Simulation summary

Intact adsorbed CO2 on fluorinated (001) surface of monoclinic HfO₂ with a bridging F coverage of 7.6 nm⁻² (coverage 0.95 × 10¹⁴ cm⁻²) was studied in r2SCAN on r2SCAN+rVV10 geometries (remark: one of several forms of this termination; the surface is metastable, as it has a lower form), where its vacuum level with the adsorbate relative to that of the adsorbate-free surface equals -0.34 eV.

The adsorbed product of the step O-InMe2* → O-In(CH2)* + CH4 (earlier: InMe3 binds at O-H and loses Me as CH4) on SiO₂(101) (α-cristobalite, single SiOH: 4.9 nm⁻²) (coverage 0.61 × 10¹⁴ cm⁻²) was studied in r2SCAN on r2SCAN+rVV10 geometries (remark: the product may have lower forms), where its vacuum level with the adsorbate relative to that of the adsorbate-free surface equals 0.15 eV.